Crystal; Space group; Case; Functional; Result
GaAlPAs; #160; -; PBEsol on HSE06 bands + SOC; "electron mobility at 300 K (mean over directions) 386.1 cm²/(V s); electron mobility at 300 K (in the basal plane) 332.9 cm²/(V s); electron mobility at 300 K (along c) 492.5 cm²/(V s); electron mobility at 300 K (along the stress) 492.5 cm²/(V s); electron mobility at 300 K (across the stress, on average) 332.9 cm²/(V s); hole mobility at 300 K (mean over directions) 230.5 cm²/(V s)"
Ge2SeTe; #160; -; PBEsol on HSE06 bands + SOC; "electron mobility at 300 K (mean over directions) 254.8 cm²/(V s); electron mobility at 300 K (in the basal plane) 228.2 cm²/(V s); electron mobility at 300 K (along c) 307.9 cm²/(V s); electron mobility at 300 K (in the strained plane, on average) 228.2 cm²/(V s); electron mobility at 300 K (normal to the strained plane) 307.9 cm²/(V s); hole mobility at 300 K (mean over directions) 170.0 cm²/(V s)"
CdZnS2; #115; under 1 GPa pressure; PBEsol on HSE06 bands + SOC; "electron mobility at 300 K (mean over directions) 421.1 cm²/(V s); electron mobility at 300 K (in the basal plane) 421.3 cm²/(V s); electron mobility at 300 K (along c) 420.7 cm²/(V s); hole mobility at 300 K (mean over directions) 46.33 cm²/(V s); hole mobility at 300 K (in the basal plane) 47.57 cm²/(V s); hole mobility at 300 K (along c) 43.85 cm²/(V s)"
AlB2N3; #8; -; PBEsol on HSE06 bands + SOC; electron mobility at 300 K (mean over directions) 96.68 cm²/(V s)